## Hf2VMo2 [R-3m], +1.2% uniaxial strain along [11-20]
r2SCAN+rVV10 results
electronic density of states near the Fermi level (within about 0.2 eV): 1.024 states/eV per atom

## L12 Ni3Pd
WC results
electronic density of states near the Fermi level (within about 0.2 eV): 1.667 states/eV per atom
spin polarization P close to the Fermi level: -79.77 %
maximum site-projected spin moment: 0.715 μB

## Nb3Te2 [I4/mmm], biaxially strained by -1% in the (001) plane
r2SCAN+rVV10 results
electronic density of states near the Fermi level (within about 0.2 eV): 0.443 states/eV per atom

## Sc2HfInC [P4/mmm]
vdW-DF-cx results
electronic density of states near the Fermi level (within about 0.2 eV): 0.406 states/eV per atom
Voigt–Reuss–Hill shear modulus: 95.55 GPa
polycrystalline Young's modulus (Hill): 226.9 GPa
elastic stiffness c11: 250.4 GPa
elastic stiffness c12: 45.09 GPa
elastic stiffness c13: 49.35 GPa